First-principles data

Formula; System; Theory; Remark; Core-level Ni 2p binding-energy shift (relative to interstitial Ni at charge 0) [eV]; Initial-state part of the Ni 2p shift (relative to interstitial Ni at charge 0) [eV]; Final-state (screening) part of the Ni 2p shift (relative to interstitial Ni at charge 0) [eV]
diamond cubic silicon; aluminum–nickel complex (Al_Si–Niᵢ), charge -1, atom: Ni with 5 Si at 2.28 to 2.37 Å and 1 Al at 2.39 Å, part of the defect; r²SCAN ΔSCF; "such values missed their lab check, which had only other elements; one k-point can split like atoms by about 0.3 eV"; -0.50; -0.46; -0.04